First-principles data

Zn2GaNO2 (1 0 0) (#36), 14.4 Å thick film / HSE06 / calculated smallest direct gap 2.770 eV
cubic niobium carbide, substitutional indium impurity at the niobium site (In_Nb), 1/16 substitution / r2SCAN / density of states within about 0.4 eV of the Fermi level 0.355 states/eV per atom
K3Pt2O4 (#63), neutral platinum monovacancy (V_Pt) (site 1 of 2), 36-site supercell / PBEsol / density of states within about 0.4 eV of the Fermi level 0.619 states/eV per atom
VFe4Al3 (#123), neutral vanadium monovacancy (v_V), 32-atom supercell, referenced to the pure elements / PET-OMat-S (machine-learned potential) / defect formation energy 3.67 eV